Computed values

TaWTcC2N (P3m1)
functional: r²SCAN
E_f: -0.4 eV atom⁻¹

Ta3MoS8 (P6_3/mmc, hexagonal)
functional: r2SCAN+rVV10
E_f: -1.1 eV atom⁻¹

Cu2ZnSiSe2S2 (C2, monoclinic)
functional: HSE06
E_f: -0.6 eV atom⁻¹

CsTi2As2O (Amm2)
functional: r²SCAN
E_f: -1.5 eV atom⁻¹

Ce3Ru2ZnN (Fd-3m, cubic)
functional: PBEsol
E_f: -0.6 eV atom⁻¹

Hf2N2Te (P-3m1)
functional: r2SCAN+rVV10
E_f: -1.7 eV atom⁻¹

Zr24RuW7N48 (Cm)
functional: r²SCAN
E_f: -1.3 eV atom⁻¹

KZr2O2N (P-6m2)
functional: r²SCAN
E_f: -2.5 eV atom⁻¹

Pb7NiAl16Se16S16 (P2, monoclinic)
functional: HSEsol
E_f: -1.0 eV atom⁻¹

Ba7Ca16HgBr48 (Cm, monoclinic)
functional: r2SCAN0
E_f: -2.4 eV atom⁻¹

HfFe (Fd-3m)
functional: r²SCAN
E_f: -0.2 eV atom⁻¹

LiBaSrBiSe (P4/nmm, tetragonal)
functional: r²SCAN
E_f: -1.6 eV atom⁻¹